Simulation summary

r2SCAN+rVV10 predicts that the reaction O-AlMe2* + H2O → O-AlMe(OH)* + CH4 (co-reactant's ligand exchange; following O-H* + AlMe3 → O-AlMe2* + CH4; the grafted Al is bonded to two O and one OH of the surface) on hydroxylated monoclinic HfO2(001) surface bearing 7.6 bridging OH per nm² (1.06 nm² supercell) (remark: this method missed its lab check on barriers; the barrier may be largely the molecule's release from another site) has an activation energy Ea measured from the adsorbed state of 1.14 eV, a transition-state energy relative to the separated reactants of -0.01 eV and a ΔE‡_rev (adsorbed products → TS) of 1.87 eV. r2SCAN+rVV10 gives the etch step CH3Cl(g) → CH3 (on 1 O) + Cl (on 1 Al) (CH3Cl breaking its C-Cl bond) on bare (1-102) surface of α-Al2O3 (1.22 nm² surface cell) a calculated energy gap Eg of the thin slab with its surface states prior to the reaction of 4.76 eV, a calculated band gap of the thin slab at the transition state, including surface states of 3.58 eV and a calculated E_gap (thin slab, incl. surface states, products adsorbed) of 4.44 eV. HSE06//r2SCAN+rVV10 gives β-Si3N4(10-10) with 6.0 × 10¹⁴ H atoms/cm² adsorbed on the previously clean surface (1.32 nm² surface cell) (remark: a rebuilt layer, which a real surface needn't reach) a valence band maximum of the slab's upper half relative to vacuum of -5.86 eV and a conduction band minimum of the slab's upper half relative to vacuum of -1.53 eV. r2SCAN gives the point defect N(O) in baddeleyite (ZrO2) (O site, CN = 3 (Zr), d_avg = 2.09 Å, M = 0 μB (q = +3), 1 μB (q = +2), metastable at q = +3) (remark: one charge is never the lowest (negative U); a lower electronic state was found; such values missed their lab check) a photoluminescence linewidth at 0 K for recombination of a conduction-band electron with the defect in charge state +3 of 0.58 eV. r2SCAN+rVV10//rev-vdW-DF2 predicts that loss of N(CH3)2 from adsorbed Al(N(CH3)2)I, giving AlI* + N(CH3)2* on Al-terminated D023-ZrAl3(110) (remark: the same calculation in rev-vdW-DF2 missed its lab check) has a forward activation barrier from the adsorbed reactant of 1.01 eV. r2SCAN gives Si3Ge (P-4m2) doped with tin to 3.8×10²⁰ cm⁻³ (1.04% of the silicon sites) (ordered alloy, periodic neutral dopants, site beside 2 Si and 2 Ge, undoped r2SCAN lattice, site symmetry mm2, no SOC) (remark: not checked against measurements; another form is close in energy, and other methods may prefer it) a CB group velocity divided by that of the pristine host, corrected for supercell folding and taken at the level one electron per impurity atom would reach of 1, a spectral weight retained by the unfolded CB at the energy that one electron per dopant would fill it to of 99 %, a Sn-projected weight of the conduction band at the EF expected for one electron per dopant of 0.8 % and a projection of the pristine host conduction band onto the atom the dopant replaces, at the Fermi energy assuming one electron per dopant of 0.7 %. rev-vdW-DF2 gives an ordered monolayer of the phosphonic acid C8H19O3P (R-PO(OH)2 → RPO3H* + ½ H2, R = octyl) on clean Ru(10-10) (remark: this kind of calculation missed its lab check) a most favorable packing density by energy per molecule (3.49 or 4.36) of 4.36 molecules/nm². r2SCAN+rVV10 on r2SCAN geometries predicts that the recoil ejection of GaCl from the surface of reconstructed amorphous InGaZnO4 with OH, then OH replaced by Cl at 5.2 per nm² (kick along the outward normal to the group GaCl as a whole with ligands that it shared with its neighbours, which has 3 Ga-O and 1 Cl-In bonds to the surface and whose Ga lies 3.27 Å below the highest atom, 1.16 nm² cell at 0 K) (remark: not checked against measurements; a learned potential made the glass) has a frozen-geometry removal energy E_rem of neutral GaCl of 9.02 eV. r2SCAN on HSE06 geometries gives O(N)–Si(Al) in w-AlN (charge -1, spin 1/2, about Cs symmetry, nucleus: Si with 3 N at 1.83 to 1.96 Å, part of the defect and with the most spin) a spin-up minus spin-down electron count in the atom's Voronoi cell of 0.256 electrons. r2SCAN+rVV10 gives the etch step *GaF + HF(g) → *GaF-F + H (on 1 Sb), where F is shared with Ga (HF splitting its H-F bond; once the site has reacted with 1 HF) on clean GaSb(110) surface (1.58 nm² surface cell) a barrier ZPE correction (referenced to the adsorbed initial state) of -0.11 eV, a ΔZPE (separated reactants → TS) of -0.07 eV, a ΔZPE for reactant adsorption of 0.04 eV and a ZPE correction to the reaction energy (separated reactants → product) of -0.02 eV. r2SCAN predicts that an In atom (bonded to 5 O; to 6 O without the defect; 2.65 Å from the defect) at an O vacancy holding one H (charge +1; as H on metal; the missing O was bonded to 3 In and 2 Zn; nearest metals Zn at 1.9 Å, In at 2.1 Å, In at 2.5 Å, In at 2.7 Å and Zn at 2.7 Å) in amorphous indium-zinc oxide (1:2 In:Zn) (remark: such values missed their lab check, which had only other elements; a learned potential made the glass) has a C_Q (e²qQ/h) of ¹¹⁵In of 291 MHz and an electric field gradient asymmetry parameter of 0.41. rev-vdW-DF2 gives the dissociation of adsorbed Si2H6 into adsorbed SiH3SiH2 and H on the Br-covered, Si-terminated NbSi2(10-12) surface (6.5 Br nm⁻²) (surface cell area 1.53 nm²) (remark: the saddle has no imaginary mode on a rigid slab; the surface itself rearranges; DFT didn't follow the whole path) a transition-state Si–H bond length for the bond being broken of 1.84 Å, a Bader charge on the adsorbate in the transition state (net) of -0.43 e and a ΔE_ZPE‡ for the forward reaction of -0.06 eV. r2SCAN gives As(Ge)–F(i) in diamond-cubic Ge [Fd-3m] (at the measured lattice, charge 0, C3v symmetry, local vibrational mode: the only one, mainly a stretch of Ge-F) (remark: the cell may be too small) a kinetic energy distribution (KED) fraction for the F atom in the defect of 0.81, a fraction of the mode's kinetic energy on a Ge atom 2.02 Å from the defect's F atom of 0.04 and a displacement angle θ relative to ⟨111⟩ (defect F) of 0 deg. ωB97M-V//ωB97X-D3(BJ) gives gaseous CoCp(CO)(SMe2) (name: carbonyl(cyclopentadienyl)(dimethyl sulfide)cobalt) (remark: a ground state's spin is unsure) a lowest-energy spin multiplicity of 1. RPBE//r2SCAN+rVV10 gives the reaction Ge2H6(g) → Ge2H5* + H* (dissociative adsorption) at two top atoms that face each other across a trough (bare Si and bare Si) on H-covered Si(110) surface, apart from the reacting sites (1.25 nm² surface cell) (remark: not checked against measurements) an adsorption energy before reaction (negative if bound) of 0.24 eV and an energy of reaction, from isolated reactants to product of -1.95 eV. RPBE//rev-vdW-DF2 gives surface decomposition of CH3C(CH2)NH2* to CH2C(CH2)NH2* + H* on the Al termination of NiAl(100) (remark: not checked against measurements) an energy of reaction with all species adsorbed separately of 0.11 eV. r2SCAN gives an interstitial rhodium impurity in amorphous hydrogenated carbon (a-C:H, 36% H) (most stable site in each amorphous cell, cell-averaged) (remark: not checked against measurements; the glass is a bond-switching model) a (+1/0) defect level above the top of the valence band of 0.00 eV and a (0/-1) defect level above the top of the valence band of 1.92 eV. r2SCAN + harmonic transition-state theory gives N vacancy close to the GaN(0001)/HfO2 interface (4.1 Å into the GaN from interface 1, the Ga face, (0001), of GaN against HfO2, total charge +2, reaction: H in the N vacancy → the vacancy + H on a nearby anion) (remark: one path at one site in one model; only H's modes are counted; no tunnelling; not checked against measurements) a forward-rate isotope ratio, H over D, at T = 125 °C of 1.2, a forward-rate isotope ratio, H over D, at T = 400 °C of 1.3, a kr,H/kr,D at 125 °C of 4.3 and a kr,H/kr,D at 400 °C of 2.5. r2SCAN predicts that Nb on Si's site at the perfect screw dislocation in SiC [F-43m] (Burgers vector 1/2⟨110⟩, line along ⟨110⟩, core structure: glide set, reconstructed with a double period, one defect per 12.3 Å of line) (remark: this method missed its lab check in Si) has a segregation energy to the dislocation with EF at VBM + 0.28 eV, sign chosen so that positive means attraction of 1.25 eV and a segregation energy to the dislocation with EF at VBM + 1.72 eV, sign chosen so that positive means attraction of 1.67 eV. r2SCAN on r2SCAN+rVV10 geometries gives the reaction Si-O + HCl → Si-Cl + H-O of one molecule with one Si-O bond in amorphous SiO2 of ordinary density, built by bond switching (mean over 3 typical bonds) (remark: the same calculation in r2SCAN+rVV10 missed its lab check on reaction energies; the glass is a bond-switching model; at some sites the attacked bond doesn't fully break) an E(product) − E(empty glass) − E(free molecule) of 1.44 eV. r2SCAN gives an O atom (bonded to 3 In; 1.88 Å from the defect) at interstitial H (charge +1; as a hydroxyl; nearest metals In at 2.6 Å, In at 2.8 Å, In at 2.9 Å, In at 2.9 Å and In at 3.1 Å) in amorphous indium-zinc oxide (5:1 In:Zn) (remark: such values missed their lab check; a learned potential made the glass) an oxygen-17 quadrupolar coupling C_Q of 4.00 MHz and an electric field gradient asymmetry parameter of 0.34. r2SCAN predicts that an O atom (bonded to 2 In and 2 Zn; 3.03 Å from the defect) at an O vacancy with one H 3.6 Å away (charge -1; as H on metal; the missing O was bonded to 1 In and 3 Zn; the metals nearest to the vacant site are In at 2.0 Å, Zn at 2.1 Å, In at 2.4 Å, In at 2.6 Å and Zn at 3.1 Å) in amorphous indium-zinc oxide (1:1 In:Zn) (remark: such values missed their lab check; a learned potential made the glass; it may ionize in a larger cell; metals trap two of the electrons, and in HSE06 such forms are almost never as stable as charge +1) has an oxygen-17 quadrupolar coupling C_Q of -2.43 MHz and an electric field gradient asymmetry parameter of 0.61. RPBE//rev-vdW-DF2 predicts that CH3CHCH2* dissociation to CH2CHCH2* + H* on the TiN(100) surface exposing both N and Ti (remark: not checked against measurements) has an energy of reaction with all species adsorbed separately of 0.51 eV. r2SCAN predicts that an extra N atom in amorphous Ta50Si20N30 (in one cell, at the highest saddle of the easiest endless path, with nearby atoms Si 1.76, Ta 2.04, Ta 2.13 Å away) (remark: a learned potential made the glass; no mode is imaginary here, as the unstable one also moves the host) has a nitrogen vibrational wavenumber in the fixed host (lowest of three modes) of 290 cm⁻¹, a rigid-host ν_vib(N) for the middle of the three modes of 391 cm⁻¹ and a frequency of the highest of three localized N vibrations with the host held fixed of 690 cm⁻¹.